DFT results

## Ca2ZrPbO6 (C2/m)
SevenNet-l3i5 (machine-learned potential) results
elastic-constant Debye temperature T$_{D}$: 447.0 K

## Pb$_{2}$CdSnSe$_{2}$S$_{2}$ (Pm, monoclinic), superlattice, 1/1 stacking
MACE-MPA-0 (machine-learned potential) results
elastic-constant Debye temperature T$_{D}$: 180.9 K

## Sc$_{4}$RuCuAgGa (R3m, rhombohedral), superlattice, 1/1 stacking
SevenNet-0 (machine-learned potential) results
elastic-constant Debye temperature T$_{D}$: 233.4 K

## Fe$_{6}$RuIr (P$\bar{6}$m2, hexagonal), superlattice, 1/1 stacking
SevenNet-0 (machine-learned potential) results
elastic-constant Debye temperature T$_{D}$: 289.6 K

## B2 MoW, superlattice, 1/1 stacking
r2SCAN results
elastic-constant Debye temperature T$_{D}$: 416.1 K

## Ba$_{4}$Hg$_{3}$Ga (Pmm2, orthorhombic)
PET-OMat-S (machine-learned potential) results
elastic-constant Debye temperature T$_{D}$: 95.68 K

## Pd4TeS (P-6m2), 1 + 1 superlattice
r2SCAN results
elastic-constant Debye temperature T$_{D}$: 189.5 K

## Si2SnGe (P-4m2), 1 + 1 superlattice
WC results
elastic-constant Debye temperature T$_{D}$: 372.0 K

## CsAg$_{2}$I$_{2}$Br (Cmcm, orthorhombic)
SevenNet-l3i5 (machine-learned potential) results
elastic-constant Debye temperature T$_{D}$: 83.03 K

## YNi2In (Pmma)
PBEsol results
elastic-constant Debye temperature T$_{D}$: 327.8 K

## PtAlIn (P4/nmm, tetragonal), superlattice, 1/1 stacking
r2SCAN results
elastic-constant Debye temperature T$_{D}$: 239.4 K

## V$_{6}$PdPt (Pm$\bar{3}$, cubic), superlattice, 1/1 stacking
PET-OMAD-S (machine-learned potential) results
elastic-constant Debye temperature T$_{D}$: 443.8 K

## Ti$_{2}$FeCoNi$_{2}$GaAl (Pmm2, orthorhombic), superlattice, 1/1 stacking
SevenNet-0 (machine-learned potential) results
elastic-constant Debye temperature T$_{D}$: 304.3 K

## FrKAgAuTe$_{2}$ (P3m1, trigonal), superlattice, 1/1 stacking
PBEsol results
elastic-constant Debye temperature T$_{D}$: 151.6 K

## Li$_{3}$AgH$_{4}$Se$_{2}$S$_{2}$ (P1, triclinic), superlattice, 1/1 stacking
PET-OMat-S (machine-learned potential) results
elastic-constant Debye temperature T$_{D}$: 206.1 K

## Ag2SiSTe2 (Cmc21)
PET-OMat-S (machine-learned potential) results
elastic-constant Debye temperature T$_{D}$: 164.8 K